DFT results

With r2SCAN meta-GGA, we obtain for Hf₄B₂GeZn [#187] a density ρ of 10.59 g/cm3, a mean nearest-neighbour (NN) spacing of 2.486 angstrom, an a of 3.409 angstrom, a unit-cell edge length c of 13.61 angstrom and an average nearest-neighbor distance at the 6-coordinate B site of 2.355 angstrom.
Calculations on Lu4P3Bi [Pm-3m] with r2SCAN meta-GGA yield a formation energy per atom of -1.43 eV/atom.
Calculations on Ga3In4As4Sb3 [R3m] with MACE-MPA-0 (machine-learned potential) yield a lowest q = 0 optical phonon frequency ν_opt (minus sign if imaginary) of 22.79 cm-1.
Calculations on B₁₃O₂ [#166] with LAK (remark: doubtful: it includes the strain energy of another functional's geometry) yield a formation energy per atom of -0.05 eV/atom.
Calculations on AgCu₂BiF₈ [#82] with PET-MAD-S 1.6 (machine-learned potential) yield a volume per atom of 13.4 A^3/atom.
With MEAM (force field), we obtain for CoPt₃ [#221] (+2% biaxial strain in the (110) plane, other dimensions held) a strain energy of 18.61 meV per atom and an average in-plane normal stress (+ tensile, − compressive) of 9.820 GPa.
Calculations on Mn₂GeAl [#123] with MACE-MPA-0 (machine-learned potential) yield an elastic stiffness constant C11 of 75.49 GPa, an elastic stiffness constant C12 of 93.29 GPa, an elastic stiffness constant C13 of 95.38 GPa, an elastic stiffness constant C33 of 200.2 GPa and an elastic stiffness constant C44 of 60.37 GPa.
Calculations on Cs₂Li₂RhO₄ [#71] (+1% biaxial strain in the (001) plane) with r2SCAN meta-GGA yield an a of 3.550 angstrom, a unit cell dimension b of 6.302 angstrom, a unit-cell edge length c of 13.23 angstrom, a density ρ of 5.011 g/cm3, a mean nearest-neighbour (NN) spacing of 2.178 angstrom and a smallest first-neighbour distance of cesium of 3.154 angstrom.
With r2SCAN meta-GGA, we obtain for La₂PdSb₂ [#194] (at 1.5 GPa) a volume per atom of 28.8 A^3/atom.
Calculations on CoAg₄Cu₃ [#156] (-1.5% biaxial strain in the (10-10) plane) with DFT (PBEsol) yield a net spin moment of 0.21 μ_B/atom.
Calculations on LaCrC2 [Amm2] with DFT (PBEsol) yield an a of 4.084 angstrom, a unit cell dimension b of 4.649 angstrom, a unit-cell edge length c of 5.954 angstrom, a density ρ of 6.313 g/cm3, a mean nearest-neighbour (NN) spacing of 1.875 angstrom and a smallest first-neighbour distance of carbon of 1.440 angstrom.
With r2SCAN meta-GGA, we obtain for Cs₂Zn₂SbP [#187] (P-6m2 order with 0% unlike pairs) a volume per atom of 32.7 A^3/atom.
With TM, we obtain for RhPtAgAl [F-43m] (at 10 GPa) a DOS near E_F (about ±0.2 eV) of 0.579 states/eV per atom and a mean Fermi speed of 4.436 10⁵ m/s.
With r2SCAN meta-GGA, we obtain for NpAl3 [Pm-3m] (+4.5% uniaxial strain along [110]) (remark: not the ground state) a volume per atom of 19.8 A^3/atom.
Calculations on Ca₂MnS₃ [#164] (on the lattice of Ca2MgS3) with MACE-MPA-0 (machine-learned potential) yield an elastic stiffness constant C44 of 37.55 GPa, a Hill-averaged Poisson ratio of 0.267, an isotropic aggregate V_P of 6.123 km s⁻¹, a transverse acoustic velocity v_T in polycrystalline form of 3.454 km s⁻¹ and a Debye temperature Θ_D from the average sound velocity of 411.7 K.
Calculations on ScAl₄N₅ [#71] with MACE-MPA-0 (machine-learned potential) (remark: without LO-TO splitting) yield a highest Γ-point phonon frequency of 729 cm-1.